Simulation summary

Compound & Symmetry & System & Theory & Remark & Binding energy Eb (positive values indicate an attractive interaction) [eV] \\
\hline
Mo & Im-3m & H-O pair (interstitial H and interstitial O), pair at 2.54 Å in a cell of 108 lattice sites, no bridging host atoms, 4 Mo in the first shell of H, 4 in that of O & DFT-r2SCAN & not checked against measurements & 0.148 \\
Ru & P6_3/mmc & Mo-F pair (Mo on Ru's site and F off-centre on a vacant Ru site), supercell of 96 sites, pair distance 3.54 Å, ideal sites 4.27 Å apart, 3 shared host neighbours, F with 3 neighbouring Ru & DFT-r2SCAN & this method missed its lab check on indium's pairs in Cu and Ag; may include binding to the vacancy beside F; the interaction reaches far, so further shells and periodic images may matter & -0.110 \\